formula & symmetry & functional & result \\
\hline
Cd4 Mg1 Se5 & I-4, No. 82 & r²SCAN & volume per atom 28.3 Å³/atom \\
P1 S3 Zn1 & R-3, No. 148 & r²SCAN+rVV10 & formation energy from the elements -0.60 eV/atom \\